Simulation summary

compound & system & functional & result \\
\hline
CdF$_{2}$ (cadmium difluoride) & nanosheet, uniaxial strain of +3.2% parallel to the shortest primitive vector, no Poisson relaxation & RPBE & strain energy per atom 5.093 meV atom⁻¹; uniaxial stress as force per unit width (positive for tension) 1.314 N/m \\
1T-hafnium(IV) sulfide & -0.5% biaxial strain parallel to (0001) & DFT (LDA) & strain energy per atom 0.734 meV atom⁻¹; mean in-plane stress σ$_{∥}$ (positive = tensile) -0.910 GPa \\